DFT results

At the revPBE level, CoS2 (Pa-3) shows a second-order elastic constant C33 of 197 GPa, a second-order elastic constant C44 of 69.2 GPa and a second-order elastic constant C66 of 69.2 GPa.